Simulation summary

SrCaS2 (space group P6_3/mmc)
functional: r2SCAN+rVV10
mean Bader charge (Sr): 1.50 e
mean Bader charge (Ca): 1.52 e
mean Bader charge (S): -1.51 e

C6H16Br4Cu2N2 (space group P21/c)
functional: r2SCAN+rVV10
mean Bader basin volume (N): 10.0 Å³
mean Bader basin volume (H): 5.3 Å³
mean Bader basin volume (Cu): 15.3 Å³
mean Bader basin volume (C): 8.1 Å³
mean Bader basin volume (Br): 34.7 Å³

Ca2MgIr2 (space group Immm)
functional: r2SCAN
shear modulus: 33.1 GPa
Young's modulus: 87.4 GPa
Poisson ratio: 0.32
density: 7.57 g/cm³
hydrostatic bulk modulus: 77.5 GPa
universal anisotropy index: 0.59

Mn2TeO6 (space group Pbcm)
functional: r2SCAN+U
volume: 10.8 Å³ per atom